Compound & Symmetry & Method & Remark & Excess enthalpy over a mechanical mixture of P3̄m1 CV₂ and P3̄m1 BV₂ [meV per atom] \\
\hline
B2CV6 & R-3 & RPA@r2SCAN & doubtful: the cell and its end members may not have kept one structure & -3.981 \\
BC2V6 & R-3 & HSE & doubtful: it includes the strain energy of another functional's geometry & 3.081 \\